[HSE06 hybrid DFT] V3Ta2Al [P4/mmm]: formation energy per atom = -0.09 eV per atom
[r²SCAN+rVV10] Cr2S3Se [P3m1]: formation energy per atom = -0.63 eV per atom
[r2SCAN meta-GGA] ordered PbS0.75Te0.25 [C2/c] (remark: doubtful: it includes the strain energy of another functional's geometry): formation energy per atom = -0.60 eV per atom
[rVV10] C20H10N4S2 [P-1]: formation energy per atom = 0.01 eV per atom
[rVV10] C22H25Br2NO2S2Sn [P-1]: formation energy per atom = -0.14 eV per atom
[GGA-PBEsol] TaRuPt4 [F-43m]: formation energy per atom = 0.01 eV per atom
[MACE-MPA-0 (machine-learned potential)] ScCoBC [Pmc21]: formation energy per atom = -0.40 eV per atom
[GGA-PBEsol] ordered GaP0.875As0.125 [Fmm2]: formation energy per atom = -0.39 eV per atom
[r2SCAN meta-GGA] LaNi [Cmcm]: formation energy per atom = -0.27 eV per atom; vs experimental value: formation enthalpy -49.6 kJ/mol (298 K, high temperature calorimetry)
[PET-MAD-S 1.6 (machine-learned potential)] ordered GeS0.4Se0.2Te0.4 [I4mm]: formation energy per atom = -0.06 eV per atom
[r2SCAN meta-GGA] ZrNbV2N4 [P4/mmm]: formation energy per atom = -1.39 eV per atom
[r²SCAN+rVV10] CuCoSnTe4 [Imma]: formation energy per atom = -0.11 eV per atom
[r2SCAN meta-GGA] AuCu4In [Cmmm]: formation energy per atom = -0.03 eV per atom
[rev-vdW-DF2] Sb2TeSeS [C2/m]: formation energy per atom = -0.27 eV per atom
[GGA-PBEsol] MgZr2Pt9 [P4/mmm]: formation energy per atom = -0.93 eV per atom
[r2SCAN meta-GGA] CaBiSe2F [P4/nmm]: formation energy per atom = -1.91 eV per atom